Calculated properties

crystal  case  functional  remark  Arrhenius activation energy of the reaction from the adsorbed state at 250 °C [eV]  log10 of the forward rate constant from the adsorbed state (s⁻¹) at 250 °C  lg(k<sub>rev</sub>/s⁻¹), T = 250 °C  log10 of the reaction probability at 250 °C
bare Ru(0001)  reaction Hf(OtBu)4 → C16H35HfO4* + H* (by C-H scission; Hf(OtBu)4 = tetrakis(tert-butoxo)hafnium) at a full inhibitor layer of trimethoxy(propyl)silane (bound by Si(nPr)(OMe)3 → SiC6H15O3* + ½ H2; 1.9 per nm²), 1.57 nm² cell, gas at 10 Pa  transition-state theory on optB88-vdW//r2SCAN+rVV10  not checked against measurements; an unconfirmed saddle; the inhibitors move aside, over an unknown barrier; with estimated vibrations  1.33  -1.4  7.6  -10.5
(101) surface of α-cristobalite SiO<sub>2</sub> with an areal chlorine density of 4.9 nm⁻²  reaction Mo(CO)6 → Mo(CO)5* + CO, 1.63 nm² cell, gas at 10 Pa  transition-state theory on HSE06-D3(BJ)//r2SCAN+rVV10  r2SCAN+rVV10 missed its lab check on sticking probabilities  1.47  -0.2  10.2  -12.9